intermetallic BaAu2Zn2 [No. 129] by r²SCAN => imaginary dielectric function ε2 (interband only) at 0.5 eV 61, imaginary dielectric function ε2 (interband only) at 0.75 eV 45, imaginary dielectric function ε2 (interband only) at 1 eV 32, imaginary dielectric function ε2 (interband only) at 1.25 eV 24, imaginary dielectric function ε2 (interband only) at 1.5 eV 24, imaginary dielectric function ε2 (interband only) at 2 eV 14